Compound & Symmetry & Method & 450 nm reflectance [%] & 550 nm reflectance [%] & 633 nm reflectance [%] & 650 nm reflectance [%] \\
\hline
LaAuSi$_{2}$ & Cmcm & r2SCAN & 54 & 54 & 52 & 53 \\
Er4Rh7Ge6 & Im-3m & r2SCAN & 45 & 57 & 56 & 55 \\
LaIrPO & P4/nmm & r2SCAN & 38 & 33 & 29 & 29 \\
Hf$_{2}$Rh$_{3}$Pt$_{3}$ & Pmmm & r2SCAN & 57 & 47 & 48 & 48 \\
Sc$_{3}$Pd$_{4}$Ge$_{2}$Si$_{2}$ & Immm & r2SCAN & 49 & 49 & 49 & 49 \\
MnPd$_{4}$Ag$_{3}$ & I4/mmm & r2SCAN & 55 & 58 & 57 & 57 \\
Sr2RhPd3In4 & P-4m2 & r2SCAN & 54 & 65 & 70 & 71 \\
Sc$_{4}$RhIr$_{3}$ & I4/mmm & r2SCAN & 30 & 53 & 65 & 66 \\
Pa$_{2}$NpO$_{6}$ & P$\bar{3}$m1 & r²SCAN+U & 13 & 11 & 13 & 13 \\
WFeRuZn & F$\bar{4}$3m & r2SCAN & 58 & 54 & 54 & 54 \\
CaPd$_{2}$Al$_{2}$ & I4/mmm & r2SCAN & 61 & 70 & 77 & 77 \\
Ca$_{2}$Pt$_{3}$AuGa$_{4}$ & P$\bar{4}$m2 & r2SCAN & 62 & 63 & 70 & 71 \\